First-principles data

PBEsol predicts that Au2Ag (space group #139) has a formation enthalpy of -0.04 eV/atom.
PET-MAD-S 1.6 (machine-learned potential) predicts that a nanosheet of TaSn3S6Se2 (space group #6) (1 layer thick) (remark: doubtful: it includes the strain energy of another functional's geometry) has a formation enthalpy of -0.62 eV/atom.
PBEsol+D3 predicts that Ca2AlSi (space group #38) (remark: doubtful: it includes the strain energy of another functional's geometry) has a formation enthalpy of -0.44 eV/atom.
HSE06 predicts that YSeF (space group #129) has a formation enthalpy of -3.10 eV/atom.
HSE06 gives SrY4Se5 (space group #12) (remark: doubtful: it includes the strain energy of another functional's geometry) a formation enthalpy of -2.01 eV/atom.
MACE-MPA-0 (machine-learned potential) predicts that Co3PtCu3 (space group #160) has a formation enthalpy of 0.12 eV/atom.
Experiment gives K2GeF6 (P-3m1) a formation enthalpy of -2603 kJ/mol (298 K). r2SCAN gives K2GeF6 (space group Fm-3m) a formation enthalpy of -2.99 eV/atom.
HSE06 gives Ir3NiB3 (space group #148) a formation enthalpy of -0.25 eV/atom.